Calculated properties

[r2SCAN] orthorhombic Co3B [Pnma, No. 62], (100) surface, film 10.2 angstroms in thickness: mean distance to the nearest neighbour = 2.006 Å, distance between the film's outermost nuclei = 9.521 Å, shortest distance between two atoms = 1.907 Å
[HSE06] monoclinic Pb6Cd2SeTe7 [Pm, No. 6], neutral V(Pb) (site 1 of 6), periodic cell with 32 atoms: calculated widest gap near the Fermi level = 0.851 eV, calculated gap between filled and empty levels = 0.000 eV
[r2SCAN] NpH2 [Fm-3m] (remark: not the ground state): density of states within about 0.2 eV of the Fermi level = 0.985 states/eV per atom, mean Fermi velocity = 1.664 10⁵ m/s, spin polarisation near the Fermi level = 66.68 %, largest spin moment on one atom = 3.017 μB
[HISS] tetragonal Na2ZnSiSe4 [I-4, No. 82], (100) surface, film 13.3 angstroms in thickness: calculated smallest direct gap = 3.697 eV
[LDA] tetragonal Be2SnSiP4 [I-4, No. 82]: hole mass (harmonic mean over directions) = 0.259 m_e
[v2-sregTM] rhombohedral HfAs [R3m, No. 160], neutral Hf(i), periodic cell with 28 atoms: density of states within about 0.4 eV of the Fermi level = 0.438 states/eV per atom
[HSE06] monoclinic Ga4Al3N5P2 [Cm, No. 8], Si(Ga) (site 3 of 4), on 1 of 8 sublattice sites: substitution energy = 0.29 eV
[r2SCAN] trigonal Sn2Pt3S2Se8 [P3m1, No. 156], P(S) (next to 3 Pt), on 1 of 6 sublattice sites (remark: doubtful: it includes the strain energy of another functional's geometry): substitution energy = 0.39 eV
[r2SCAN+rVV10] rhombohedral BaSrCuGe [R3m, No. 160], (11-20) surface, film 6.5 angstroms in thickness: surface energy = 0.70 J/m²
[SevenNet-l3i5+D3(BJ) (machine-learned potential)] tetragonal Li2HOCl [P4mm, No. 99] (remark: without LO-TO splitting): highest zone-center phonon frequency = 3715 cm⁻¹
[r2SCAN] rhombohedral SrPtAl2 [R-3m, No. 166], (10-10) surface, film 9.9 angstroms in thickness: surface energy = 1.24 J/m²
[mBEEF] cotunnite HfO2 [Pnma, No. 62], Mo(Hf), on 1 of 8 sublattice sites (remark: doubtful: it includes the strain energy of another functional's geometry): substitution energy = 6.13 eV
[HSEsol] monoclinic SnGe5Si8 [Cm, No. 8], neutral V(Ge) (next to 3 Ge and 1 Si), periodic cell with 42 atoms (remark: doubtful: a hybrid seldom loses a moment, so this one has probably kept a false state from its start): net spin moment of the cell = 0.000 μB, largest spin moment on one atom = 0.000 μB
[PBEsol] orthorhombic Fe4Co5Al3 [Imm2, No. 44]: volume = 11.1 Å³ per atom
[PBEsol] Ti2TaSi6 [C222]: lowest optical phonon at the zone centre (negative if imaginary) = 116.7 cm⁻¹
[PBEsol] orthorhombic CaPtH4 [Immm, No. 71], (110) surface, film 12.0 angstroms in thickness: surface energy = 0.37 J/m²
[LDA] rhombohedral MnPt2Al4 [R-3m, No. 166]: calculated band gap = 0.00 eV
[AM05] tetragonal Sc2CrIr5B2 [P4/mbm, No. 127]: density of states within about 0.4 eV of the Fermi level = 0.524 states/eV per atom, spin polarisation near the Fermi level = 65.27 %, largest spin moment on one atom = 2.478 μB
[HSE06] ZrSe2I2, Te(Se) (site 1 of 2) in a sheet, on 1 of 12 sublattice sites (remark: doubtful): electron affinity = 4.21 eV
[PBEsol] cubic SrPd4In [F-43m, No. 216], Au(Pd), on 1 of 16 sublattice sites: density of states within about 0.4 eV of the Fermi level = 0.437 states/eV per atom
[r2SCAN+D3(BJ)] rhombohedral MoSSe [R3m, No. 160], 2D sheet, 1L (remark: doubtful): electron affinity = 4.56 eV
[r2SCAN+rVV10] Co3CuAl4 [P4/mmm], (110) surface, 4.0 Å film: density of states within about 0.2 eV of the Fermi level = 0.880 states/eV per atom
[PBEsol] monoclinic Pb3Zn2Sn3S8 [Cm, No. 8]: mean distance from Zn to its 6 nearest neighbours = 2.750 Å
[r2SCAN+D3(BJ)] tetragonal Nb2Pd9Zn [P4/mmm, No. 123], neutral V(Nb), 24-atom supercell, referenced to the pure elements: formation energy = 2.91 eV